Simulation summary

Ba3GdRu2O9 (P6_3/mmc) | r2SCAN | mean spins with what they induce (Gd): 6.95 μB | mean spins with what they induce (Ru): 2.43 μB
Cs4ZnH6 (Cm) | r²SCAN+rVV10 shifted to the HSE06 gap | refractive index at long wavelengths: 1.73 | electronic permittivity: 3.00 | refractive index at 589 nm: 1.78 | birefringence at long wavelengths: 0.025 | birefringence at 589 nm: 0.035 | Abbe number: 18